AlB2-type CrB2 (P6/mmm), Sn substituting for Cr, 12.5% Sn by DFT-HSE06 → density of states within about 0.4 eV of the Fermi energy 0.190 states/eV per atom, spin polarization around the Fermi energy 30.97 %, total spin moment per cell 16.7 μ_B, largest local magnetic moment (spin contribution) 2.649 μ_B
B4P2AsSb (P-4m2), neutral vacant arsenic site, 32-atom simulation cell, with respect to the elemental phases by DFT-HSE06 (remark: doubtful: it includes the strain energy of another functional's geometry) → energy of formation 5.87 eV
RuPtNi2 (I-4m2), (100) surface, 5.4 Å film by MACE-MPA-0 (machine-learned potential) → specific surface energy 2.23 J/m²
ThCsS2F (P2_1/m) by DFT-HSE06 → calculated min. direct gap 3.958 eV
Tl2SnTe5 (Fmmm), Sb substituting for Te (4-fold site), 1 in 20 by DFT (LDA) (remark: doubtful: it includes the strain energy of another functional's geometry) → substitution energy 0.20 eV
Nb4Ta2As3P3 (Cm) by DFT-r2SCAN → density of states within about 0.4 eV of the Fermi energy 0.227 states/eV per atom
TiCu2Al (Fm-3m), W substituting for Cu, 1 in 16 by AM05 → density of states within about 0.4 eV of the Fermi energy 0.468 states/eV per atom
InAlPSb (Pmc21) by DFT-r2SCAN → lattice parameter a 4.194 angstrom, lattice parameter b 7.366 angstrom, c lattice constant 7.025 angstrom